DFT results

Ca₈Pt₂Sb in C2/m / DFT (r2SCAN) / width of the hyperbolic region 0.00 eV / average interband ε₂ between 800 and 2500 nm 27
MgRhP in P-62m / DFT (r2SCAN) / color coordinate L* 74 / CIELAB red-green coordinate a* 6 / colour coordinate b* 13 / CIELAB chroma C* 14
Al₃Sr₈ in P1̄ / DFT (r2SCAN) / calculated band gap 0.0 eV
FeV6Sb3O24 in R3 / r2SCAN+U / shear modulus μ 28.5 GPa / modulus of elasticity in tension 66.7 GPa / Poisson coefficient 0.17 / mass density 3.47 g/cm³ / incompressibility K 33.7 GPa / elastic anisotropy (universal index) 0.57